Task: estimate the r2SCAN with a full core hole result for an O atom (neighbours Zn at 1.87 Å (which has 3 O), Zn at 1.90 Å (4 O), In at 2.07 Å (4 O)) in amorphous InGaZnO<sub>4</sub> with a low mass density of 5.53 g cm⁻³ (defect-free, melt-quenched sample 8, broadened by 1 eV, energy scale aligned to the experimental peak of ZnO) (remark: such values missed their lab check; a learned potential made the glass).
Answer: onset of the O K-edge absorption (where the cross-section reaches 0.25 Mb) 531.29 eV, centroid of the O K-edge absorption (over 528 to 548 eV) 538.70 eV, peak energy of the O K-edge absorption (1st of 4 peaks) 533.7 eV, peak energy of the O K-edge absorption (2nd of 4 peaks) 536.3 eV, peak energy of the O K-edge absorption (3rd of 4 peaks) 540.3 eV and peak energy of the O K-edge absorption (4th of 4 peaks) 546.7 eV

Q: What does LAK with a full core hole on r2SCAN geometries give for an O atom (neighbours In at 2.12 Å (which has 6 O), In at 2.15 Å (5 O), In at 2.16 Å (6 O), In at 2.22 Å (6 O)) in amorphous oxide of In and Zn in the atomic ratio 5:1 (defect-free, melt-quenched sample 1, broadened by 1 eV, energy scale aligned to the experimental peak of ZnO) (remark: such values missed their lab check; a learned potential made the glass)?
A: The onset of the O K-edge absorption (where the cross-section reaches 0.25 Mb) is 531.65 eV, the centroid of the O K-edge absorption (over 528 to 548 eV) is 538.31 eV, the peak energy of the O K-edge absorption (1st of 2 peaks) is 533.3 eV and the peak energy of the O K-edge absorption (2nd of 2 peaks) is 538.4 eV.

Q: What does r2SCAN with a full core hole give for an O atom (neighbours Ga at 1.83 Å (which has 4 O), Zn at 1.90 Å (3 O), Zn at 1.96 Å (4 O)) in amorphous oxide of Ga and Zn in the atomic ratio 1:1 (defect-free, melt-quenched sample 5, broadened by 1 eV, energy scale aligned to the experimental peak of ZnO) (remark: such values missed their lab check; a learned potential made the glass)?
A: The onset of the O K-edge absorption (where the cross-section reaches 0.25 Mb) is 532.04 eV, the centroid of the O K-edge absorption (over 528 to 548 eV) is 538.28 eV, the peak energy of the O K-edge absorption (1st of 3 peaks) is 533.8 eV, the peak energy of the O K-edge absorption (2nd of 3 peaks) is 537.4 eV and the peak energy of the O K-edge absorption (3rd of 3 peaks) is 543.1 eV.

Task: estimate the LAK with a full core hole on r2SCAN geometries result for the mean spectrum of 8 random O atoms in amorphous indium gallium zinc oxide with an atomic ratio of In:Ga:Zn = 3:2:1 (defect-free, melt-quenched sample 8, broadened by 1 eV, energy scale aligned to the experimental peak of ZnO) (remark: such values missed their lab check; a learned potential made the glass).
Answer: onset of the O K-edge absorption (where the cross-section reaches 0.25 Mb) 532.08 eV, centroid of the O K-edge absorption (over 528 to 548 eV) 538.61 eV, peak energy of the O K-edge absorption (1st of 2 peaks) 534.5 eV and peak energy of the O K-edge absorption (2nd of 2 peaks) 537.6 eV